Computed values

When decomposition of adsorbed RhCl(PF3) to adsorbed RhCl and adsorbed PF3 on Rh(111) with 6.0 preadsorbed O atoms per nm² (1.01 nm² cell) is calculated with harmonic transition-state theory on rev-vdW-DF2 (remark: this method missed its lab check on clean surfaces' barriers; the barrier may be too high, as the path starts above the reactants' lowest state; the layer rearranges into a higher form than its reference, and a lower one may exist; the barrier may be too low, as DFT didn't follow the whole path), the log10 k_fwd (s⁻¹) at 200 °C is 3.3, the log10 k_fwd (s⁻¹) at 300 °C is 4.9, the log10 k_fwd (s⁻¹) at 400 °C is 6.1 and the base-10 logarithm of the per-site reverse rate constant in s⁻¹ at 300 °C and unit coverages is 0.7.

We ran r2SCAN-D4//ωB97X-D3(BJ) on BHF2 → BF2 + H (gas phase) (remark: not checked against measurements) and found that its bond cleavage energy at 0 K is 4.39 eV.

When the reaction Si-H* + MoCl5 → Si-MoCl4* + HCl on SiO2(101) in the α-cristobalite phase functionalized with Si-H groups at 4.9 nm⁻² (1.63 nm² cell, gas at 10 Pa) is calculated with transition-state theory on HSE06-D3(BJ)//r2SCAN+rVV10 (remark: r2SCAN+rVV10 missed its lab check on sticking probabilities; with estimated vibrations), the log k (base 10, k in s⁻¹) for the surface reaction from the adsorbed state at 250 °C is 0.8.

We ran LAK on r2SCAN geometries on an O atom (bonded to 1 Ga and 3 Zn; 3.86 Å from the defect) at an O vacancy holding two H (charge +2; as one H on metal and a hydroxyl; the missing O was bonded to 4 Zn; nearest metals Zn at 2.1 Å, Zn at 2.2 Å, Zn at 2.3 Å, Zn at 2.8 Å and Zn at 3.7 Å) in amorphous Ga-Zn oxide (Ga:Zn = 1:5) (remark: such values missed their lab check; a learned potential made the glass; the sign means little, as η is near 1) and found that its nuclear quadrupole coupling constant C_Q of ¹⁷O is -2.30 MHz.

When NaCl-type YSb (r2SCAN structure) is calculated with r²SCAN (remark: without dispersion, so weakly bound layers or chains may lie too far apart), the ballistic-limit conductance per cross-sectional area, current crossing the (001) plane is 0.0941 ×10¹⁵ S/m², the ballistic-limit conductance per cross-sectional area, current crossing the (110) plane is 0.0961 ×10¹⁵ S/m² and the ballistic-limit conductance per cross-sectional area, current crossing the (111) plane is 0.0981 ×10¹⁵ S/m².

We ran r2SCAN+rVV10 on the 4-formula-unit SrTiO3 perovskite supercell with 1 La substituted for Sr and 1 Al for Ti (lowest arrangement found, (001) film at 0% biaxial strain, space group P1, pseudocubic axes a ≤ b) (remark: not checked against measurements; for one orientation of the dopants; from finite fields, so perhaps 2-3% low) and found that its clamped-ion permittivity ε∞,a is 5.06, its high-frequency dielectric constant along b is 5.15 and its ε^∞_cc is 5.12.

When a free-standing (010) film of 6 cation layers cut from monoclinic (P21/c) HfO2 (with 3 H2O taken up on each face per 26 Å² cell) is calculated with HSE06 on r2SCAN+rVV10 geometries (remark: not checked against measurements; some molecules are loosely bound and turn easily; sensitive to the arrangement of H; the k-mesh can miss a band edge), the ionisation energy I (mean of top and bottom faces) is 6.54 eV, the average electron affinity (EA) of the top and bottom surfaces is 0.78 eV and the computed E_gap (counting any surface states) is 5.76 eV.

When a two-atom system of uncharged Be and Nb in free space (lowest electronic state found, classical scattering by the repulsive part of the potential, Be striking Nb at rest, by laboratory energy) is calculated with scalar-relativistic r2SCAN (remark: not checked against measurements), the nuclear stopping power per unit atomic number density at 110 eV is 39.4 eV Å², the nuclear stopping power per unit atomic number density at 329 eV is 63.8 eV Å², the nuclear stopping power per unit atomic number density at 1097 eV is 93.6 eV Å² and the nuclear stopping power per unit atomic number density at 3291 eV is 113 eV Å².

When the Sn_{Ga}–Vac_{Ga} pair in ZnGaInO4 [P2/m, no. 10] (Ga and Zn ordered in rows, charge -1, spin 1/2, about C1 symmetry, nucleus: Zn with 4 O at 1.96 to 1.99 Å, 1.99 Å from the atom with the most spin) is calculated with DD-PBE0 on HSE06 geometries (remark: this charge is never the stable one; the isotropic part lacks core polarization), the isotropic part of the zinc-67 hyperfine coupling is -15.8 MHz and the ⁶⁷Zn dipolar hyperfine coupling T (A∥ = a_iso + 2T) is -1.30 MHz.

We ran vdW-DF2 on PhSH adsorbed on bare β-Mo2N(001) (coverage 0.69 per nm², intact) (remark: the surface is metastable, as it has a lower form; at best metastable, as a reacted form is lower in r2SCAN+rVV10) and found that its shortest C(adsorbate)-Mo(surface) bond length is 2.30 Å.

When the aqueous cleavage of the Ge-N bond of Ge(OH)3-NHGeH3 (a cluster model of germanium oxynitride) by F⁻ (3 further explicit waters, etchant at 1 mol/L, associative path) is calculated with r2SCAN-D4/SMD//B3LYP-D4 (remark: this method missed its lab check), the ΔG(TS4) vs. separated reactants (Ge–N cleavage, 25 °C) is 32.3 kJ/mol and the Gibbs free energy of the product complex relative to the separated reactants at 25 °C is -4.7 kJ/mol.

We ran scalar-relativistic PBE0 on a two-atom system of uncharged B and F in free space (lowest electronic state found, head-on collision, by centre-of-mass energy) (remark: not checked against measurements) and found that its r_min at 1000 eV is 0.2102 Å and its r_min at 3000 eV is 0.113 Å.

We ran LDA on NaCl-type AlN with 8.33% Ca and 8.33% Ge substitution on the cation sublattice (stress-free, one quasi-random Al40Ca4Ge4N48 cell) (remark: not checked against measurements) and found that its unit-cell parameter a is 4.098 Å.

We ran r2SCAN ΔSCF on r2SCAN+rVV10 geometries on a Ge atom (in F3Ge; bonded to 3 F, and to Cu of the surface) of reacted GeF4 (split into F3Ge (on Cu) and F (on Cu)) on clean Cu(111) (coverage 1.14 per nm²) (remark: its lab check passed, but had no case like this; a 3p hole stands in for the 3d one; other products may be lower) and found that its Ge 3d5/2 core-level binding energy (CLBE, Fermi-level reference, aligned to one measured peak) is 30.46 eV.

When a two-atom system of uncharged Rh and In in free space (lowest electronic state found, relative to the separate atoms) is calculated with scalar-relativistic ωB97M-V (remark: not checked against measurements), the E_int at R = 0.35 Å is 8587.8 eV, the E_int at R = 0.4 Å is 5901.3 eV, the E_int at R = 0.45 Å is 4241.6 eV, the E_int at R = 0.5 Å is 3148.3 eV, the E_int at R = 0.6 Å is 1798.4 eV and the E_int at R = 0.7 Å is 1026.5 eV.

When In on Se's site in free-standing monolayer InSe is calculated with rev-vdW-DF2 (remark: a further charge may be stable), the stable charge state at midgap Fermi level is 0.00 e.

When one Cd atom on free-standing graphene with a divacancy is calculated with RPBE on r2SCAN+rVV10 geometries (remark: not checked against measurements), the through-plane migration barrier across the sheet from the deepest site is 1.40 eV.

When the reaction Ru(EtCp)2 → C14H17Ru* + H* (by C-H scission, and then H2O leaves to the gas; Ru(EtCp)2 = bis(ethylcyclopentadienyl)ruthenium) at a full inhibitor layer of acetic acid (bound by AcOH + OH* → C2H3O2* + H2O; 5.7 per nm²), less one molecule per cell, on wurtzite-type CoO(0001) surface with a bridging OH coverage of 5.7 nm⁻² (model of the native oxide of Co) (1.40 nm² cell) is calculated with rev-vdW-DF2//r2SCAN+rVV10 (remark: not checked against measurements; this method nearly closes the oxide's gap), the apparent activation energy relative to the separated reactants is 0.98 eV, the activation energy Ea referenced to the adsorbed state is 1.63 eV, the ΔE‡ shift of the TS level by the inhibitor (inhibited − uninhibited, best site on each) is 0.77 eV, the ΔEr for forming the adsorbed products from the non-interacting reactants is 0.86 eV and the overall reaction energy, separated reactants to separated products is 1.96 eV.

When electron-impact ion-pair formation from gas-phase RuO2H2 giving rearranged RuO2H⁺ and H⁻ is calculated with CCSD(T)//ωB97X-D3(BJ) (remark: not checked against measurements; some of this molecule's thresholds have a large triples correction), the thermochemical threshold Eth(0 K) is 11.49 eV.

We ran RPBE//rev-vdW-DF2 on HCHO adsorbed on the Al/Sc termination of Al3Sc(111) (remark: the same calculation in rev-vdW-DF2 missed its lab check) and found that its adsorption energy (negative values indicate binding) is -1.43 eV and its ΔEf (vs. CH4(g), H2O(g), H2(g)) is 0.94 eV.

We ran r2SCAN on HSE06 geometries on the Vac_{B}–H_{i} pair in hexagonal BN (at the measured lattice, charge 0, spin 1, about C2v symmetry, nucleus: B with 3 N at 1.40 to 1.45 Å, 1.4 Å from the atom with the most spin, mean of 2 alike, the higher in isotropic coupling's size of 2 such) (remark: in a test radical the isotropic part was over 25% off the all-electron value) and found that its a_iso(¹¹B) is -10.4 MHz and its ¹¹B anisotropic hyperfine constant b (A∥ = a + 2b) is 3.38 MHz.

When the monocation [Ru(C5H7O2)(H2O)4]⁺ in water solution (octahedral, singlet, ligand bound by 2 carbonyl O; ligand, in any protonation state: acetylacetonate) is calculated with B3LYP-D4/C-PCM with no outer waters (remark: a structure keeps a stray imaginary mode), the harmonic wavenumber of the highest-frequency mode is 3808 1/cm.

We ran rev-vdW-DF2//r2SCAN+rVV10 on the etch step (*N)2(*NH)Si(NH2) + HF(g) + NH3(g) → (*N)(*NH)SiF(NH2) + *NH + NH3(g) (HF breaking the Si-N back bond (to *N), with NH3 as the proton's relay) on (0001) surface of β-Si3N4 with 6.0 NH2 nm⁻² and 6.0 NH nm⁻² (1.50 nm² cell) (remark: r2SCAN+rVV10 missed its lab check on barriers) and found that its activation energy Ea, referenced to the adsorbed state is 1.67 eV and its ETS relative to the separated reactants is 0.51 eV.

We ran binary-encounter-Bethe (BEB) theory on Hartree-Fock orbitals with an ωB97M-V threshold on gaseous SiMe3Et (name: ethyltrimethylsilane) (remark: not checked against measurements) and found that its peak value of the total electron ionisation cross-section Q_ion is 17.6 Å² and its electron energy at the ionization cross section maximum is 72 eV.

When the solution-phase equilibrium HO2⁻ + [Bi(H2O2)(OH)(H2O)4]²⁺ ⇌ [Bi(HO2)2(H2O)4]⁺ + H2O (solvent: water) (ligand, in any protonation state: peroxide) is calculated with PBE0-D3(BJ)/SMD//B3LYP-D4 with 12 explicit outer waters (remark: the same calculation in ωB97M-V/SMD missed its lab check; the method's mean absolute error on like measurements is 2.2 log units), the log₁₀ K_bind (25 °C) is 7.5.

When the second transition state in the aqueous cleavage of the Si-F bond of Si(SiH3)3-F (a cluster model of silicon after a halogen's etch) by NH3 (3 further explicit waters, etchant at 1 mol/L, associative path; at this point: Si-F breaks) is calculated with B3LYP-D4/C-PCM, the distance between the central Si and the leaving F is 2.227 Å and the imaginary frequency magnitude is 110 1/cm.

We ran r2SCAN+rVV10 on one Mo adatom on freestanding perfect 1H-WSe2 monolayer with the in-plane lattice expanded by 6% biaxially (at the transition state for passing through) and found that its normal distance to the central plane of the 2D layer is 2.72 Å, its Bader charge on the Mo atom is 0.71 e, its site-projected moment of Mo (Hirshfeld scheme) is 3.31 Bohr magnetons, its total magnetization is 4 Bohr magnetons, its shortest Mo-Se distance is 2.45 Å and its shortest Mo-W distance is 2.76 Å.

When AlCp adsorbed on Al-terminated Al3Ta(110) is calculated with rev-vdW-DF2, the zero-point energy change on adsorption (ΔZPE) is 0.01 eV, the work function shift on adsorption at 1 adsorbate per 1.4 nm² is -0.31 eV and the ω_max of the adsorbate (harmonic) is 3128 1/cm.

When tetragonal ZrO2 (P42/nmc) (clamped to the polar phase's (011) plane at +3% biaxial strain, in its own lowest orientation) is calculated with LDA (remark: not checked against measurements; the tetragonal cell is distorted, and is tetragonal only on average), the mean electronic dielectric constant is 5.43.

When the aqueous half-reaction [RuF6]²⁻ + e⁻ ⇌ [RuF6]³⁻ is calculated with PBE0-D3(BJ)/SMD//B3LYP-D4 with no outer waters and a literature proton hydration energy (remark: the same calculation in ωB97M-V/SMD missed its lab check; the method's mean absolute error on like measurements is 0.38 V), the standard electrode potential relative to the standard hydrogen electrode (SHE) is -0.65 V.

We ran r2SCAN-D4//ωB97X-D3(BJ) on the gas-phase dissociative electron attachment e⁻ + BCl2(NEt2) → BCl2 + NEt2⁻ (remark: not checked against measurements) and found that its thermochemical threshold Eth(0 K) is 4.34 eV.

We ran B2GP-PLYP-D3(BJ)//ωB97X-D3(BJ) on dissociative electron attachment to gas-phase FeO(OH) yielding O⁻ and Fe(OH) (remark: not checked against measurements; a ground state's spin is unsure) and found that its thermochemical threshold Eth(0 K) is 3.08 eV.